[DFT-PBEsol] hcp scandium (space group P63/mmc), (0001) facet, film thickness 10.2 Å: mean distance to the nearest neighbour = 3.113 Å, distance between the film's outermost nuclei = 7.513 Å, shortest distance between two atoms = 3.113 Å
[DFT-PBEsol] ordered Ga0.6Al0.4Sb (space group Imm2), (100) facet, film thickness 4.3 Å: mean distance to the nearest neighbour = 2.610 Å, distance between the film's outermost nuclei = 2.777 Å, shortest distance between two atoms = 2.600 Å
[DFT-r2SCAN] CsAgF3 (space group I4/mcm), (100) surface, 6.3 Å film: mean distance to the nearest neighbour = 2.226 Å, distance between the film's outermost nuclei = 5.680 Å, shortest distance between two atoms = 2.002 Å
[r2SCAN+D3(BJ)] BiSbTe3 (space group R3m), ultrathin sheet, 1L nanosheet: mean distance to the nearest neighbour = 3.053 Å, height between the outermost atoms = 7.471 Å, lattice constant a = 4.316 Å
[DFT-PBEsol] zinc-blende aluminum antimonide, (110) facet, film thickness 15.2 Å: mean distance to the nearest neighbour = 2.660 Å, distance between the film's outermost nuclei = 13.62 Å, shortest distance between two atoms = 2.640 Å
[DFT-PBE] magnesium metal (Mg), (10-11)-oriented film, thickness ≈ 11 Å, Cd substituted for the outermost Mg: mean distance to the nearest neighbour = 3.097 Å, height between the outermost atoms = 8.908 Å, distance from a replaced site to the nearest atom of the rest of the film = 3.065 Å
[DFT-PBE] IrRh2 (space group P-3m1), (11-20) facet, film thickness 6.8 Å: mean distance to the nearest neighbour = 2.612 Å, distance between the film's outermost nuclei = 5.233 Å, shortest distance between two atoms = 2.564 Å
[DFT-PBE] CuInO2 (space group P3m1), (11-20) surface, 5.2 Å film: mean distance to the nearest neighbour = 1.995 Å, distance between the film's outermost nuclei = 3.710 Å, shortest distance between two atoms = 1.900 Å
[r2SCAN+D3(BJ)] WSSe (space group P-3m1), ultrathin sheet, number of layers: 2: mean distance to the nearest neighbour = 2.450 Å, height between the outermost atoms = 9.546 Å, mean spacing of the layers = 6.261 Å
[DFT (LDA)] monoclinic zirconium oxide, (010) facet, film thickness 10.4 Å: mean distance to the nearest neighbour = 2.021 Å, distance between the film's outermost nuclei = 9.385 Å, shortest distance between two atoms = 1.907 Å
[DFT-PBEsol] CoPtSi2 (space group Pmc21), (010) surface, 5.9 Å film: mean distance to the nearest neighbour = 2.266 Å, distance between the film's outermost nuclei = 4.630 Å, shortest distance between two atoms = 2.235 Å
[DFT-r2SCAN] Nb2RuPt (space group P4/mmm), (110) facet, film thickness 6.0 Å: mean distance to the nearest neighbour = 2.670 Å, distance between the film's outermost nuclei = 4.024 Å, shortest distance between two atoms = 2.614 Å